DFT results

crystal	symmetry	case	method	remark	substitutional energy [eV]
tetragonal Pd4NiAl5	P4/mmm	iron-for-aluminum substitution (Fe_Al) (site 1 of 3), site fraction 1/20	PET-OMat-S (machine-learned potential)	-	1.55
AlSb	F-43m	Re substituting for Al, 1 in 16	MACE-MPA-0 (machine-learned potential)	-	3.18
Hf5GaSb3	P63/mcm	Pb substituting for Sb, 1 in 12	MACE-MPA-0 (machine-learned potential)	-	1.08
tetragonal CuSO4	P-42c	chlorine-for-oxygen substitution (Cl_O), site fraction 1/16	vdW-DF	doubtful: it includes the strain energy of another functional's geometry	0.56
rhombohedral Na2SrSnCl6	R3	calcium-for-sodium substitution (Ca_Na) (site 1 of 2), site fraction 1/8	PBEsol	-	0.04
eta-carbide-type Ti3Cu3O	-	carbon-for-oxygen substitution (C_O), site fraction 1/4	MACE-MPA-0 (machine-learned potential)	-	3.74
ScInAl2N4	C2/m	Pb substituting for Al, 1 in 8	SCAN+rVV10	doubtful: it includes the strain energy of another functional's geometry	7.48
monoclinic LaNiAl	P2_1/c	cadmium-for-aluminum substitution (Cd_Al), site fraction 1/8	HSE06	doubtful: it includes the strain energy of another functional's geometry	0.95
B2 MnPd	Pm-3m	Cu substituting for Mn, 1 in 16	PBEsol	-	-0.25
tetragonal V5MoSi2	P-4m2	iron-for-vanadium substitution (Fe_V) (site 1 of 2), site fraction 1/20	r²SCAN+rVV10	-	0.39
monoclinic LaCu2Bi2S2O4	C2/m	iodine-for-sulfur substitution (I_S), site fraction 1/8	r²SCAN+D3(BJ)-ATM	-	-0.33
cubic AuInSn	F-43m	mercury-for-indium substitution (Hg_In), site fraction 1/8	PET-OMat-S (machine-learned potential)	-	0.17
Tl2Cr2PbO8	R-3m	Co substituting for Cr, 1 in 4	r2SCAN	-	6.13
V3Ni	Pm-3n	W substituting for Ni, 1 in 8	vdW-DF-cx	doubtful: it includes the strain energy of another functional's geometry	0.79
monoclinic In3SbTe6	P2_1/m	selenium-for-tellurium substitution (Se_Te) (site 1 of 6), site fraction 1/24	rev-vdW-DF2	doubtful: it includes the strain energy of another functional's geometry	-0.33
NaCaVO4	Cmcm	W substituting for V, 1 in 4	r2SCAN	doubtful: two programs disagree under PBEsol	2.96
MgLa2ZrO6	P21/c	Hf substituting for Zr, 1 in 4	PBEsol	-	-0.24
orthorhombic La2Zn3GaGe4	C222	strontium-for-lanthanum substitution (Sr_La), site fraction 1/6	PBEsol	-	0.30
tetragonal Y2BiO2	I4/mmm	hafnium-for-yttrium substitution (Hf_Y), site fraction 1/10	AM05	doubtful: it includes the strain energy of another functional's geometry	0.97
triclinic Ag2Te2S	P-1	selenium-for-tellurium substitution (Se_Te) (next to 3 Ag and 1 Te), site fraction 1/12	HSE06	-	0.05
WVS3Te	P3m1	As substituting for S (site 5 of 6), 1 in 18	optB86b-vdW	doubtful: it includes the strain energy of another functional's geometry	1.38
cubic PtAg3	Pm-3m	gold-for-silver substitution (Au_Ag), site fraction 1/24	PBEsol	-	-0.11
monoclinic ordered Hf0.5Ti0.5Se1.5Te0.5	P2_1/m	indium-for-titanium substitution (In_Ti), site fraction 1/4	vdW-DF-cx	doubtful: it includes the strain energy of another functional's geometry	2.55
tetragonal CdSiP2	I-42d	chromium-for-cadmium substitution (Cr_Cd), site fraction 1/10	TM	doubtful: it includes the strain energy of another functional's geometry	0.71